Simulation summary

Lu5NiPb3 (P63/mcm)
functional: r2SCAN meta-GGA
net spin moment: 0.00 μ_B/atom

ordered Sn0.5Ge0.5I2 (P2/m)
functional: r2SCAN meta-GGA
electron band mass: 0.35 m_e

alpha-YSF
functional: r2SCAN meta-GGA
r2SCAN average phonon linewidth-to-frequency ratio at 300 K: 2.0 %
r2SCAN Boltzmann-transport lattice thermal conductivity κ_l along the best-conducting direction at 300 K: 5.92 W m⁻¹ K⁻¹
κ-weighted median phonon MFP (r2SCAN, BTE, 300 K): 12.6 nm
direction-averaged phonon thermal conductivity of the isotopically pure crystal at 300 K from the Boltzmann transport equation with r2SCAN: 5.48 W m⁻¹ K⁻¹
four-phonon (4ph) share of scattering among the phonons responsible for heat transport at 300 K from the Peierls–Boltzmann equation in r2SCAN: 6 %

Zr3Nb2Si5 (Cmcm)
functional: r2SCAN meta-GGA
net spin moment: 0.00 μ_B/atom

Bi2MgHfO6 (P21/c)
functional: HSE06 hybrid DFT
computed band gap: 4.09 eV

Ba2H3I (P-3m1)
functional: HSE06 hybrid DFT
computed band gap: 3.15 eV

S4O11 (P1)
functional: r2SCAN+rVV10
net spin moment: 0.00 μ_B/atom

Rb2NaAlSb2 (Ibam)
functional: r2SCAN+rVV10
computed band gap: 1.42 eV

ordered TlIn0.5Ga0.5Te2 (I-42m)
functional: r2SCAN, of the electrons alone
double refraction: 0.171
index of refraction: 3.382

Sc2ZrAs (I-4)
functional: r2SCAN meta-GGA
volume: 20.9 Å3/atom

Na2InNbS4 (I-42m)
functional: the Bethe-Salpeter equation (on r2SCAN's bands)
BSE binding energy of the lowest singlet exciton: 0.196 eV
first bright exciton energy above S_1: 29 meV

BaHo2NiO5 (Immm)
functional: r2SCAN meta-GGA
remark: 4f moments left out
net spin moment: 0.00 μ_B/atom